PBE0 gives Zr incorporated on the Hf sublattice neighboring Sr incorporated on the Hf sublattice in ferroelectric orthorhombic hafnium oxide (remark: the host may rearrange around Sr_Hf–Zr_Hf(+2); the host may rearrange around Sr_Hf(+2)) a pair binding energy (Sr_Hf•• + Zr_Hf× → (Sr_Hf–Zr_Hf)••, positive = bound) of 0.02 eV.